According to HSE06, AgSbSn (P3m1, trigonal) (under biaxial strain of -0.5% in the (0001) plane) has a calculated E_gap of 0.00 eV.
At the HISS level, CrO₂S₃Sb₂ (I4/mmm, tetragonal) (treated as non-magnetic) shows a calculated E_gap of 0.00 eV.
According to HSE06, KCdCrBr6 (P312) (-0.5% biaxial strain in the (0001) plane) has a calculated E_gap of 3.19 eV.
According to r2SCAN, Cu₅Rh₇ (P3m1, trigonal) has a calculated E_gap of 0.00 eV.
According to SCAN+rVV10, C₉H₁₁ClN₂O (P1̄, triclinic) (at p = 1 GPa) has a calculated E_gap of 2.95 eV.
According to GW (G0W0@r²SCAN), AsBGaP (R3m, rhombohedral) has a calculated E_gap of 1.46 eV.
According to OFR2, HfMg₂Sc₂ (I4/mmm, tetragonal) has a calculated E_gap of 0.00 eV.
According to r2SCAN, B₅GaInSb₇ (R3m, rhombohedral) has a calculated E_gap of 0.00 eV.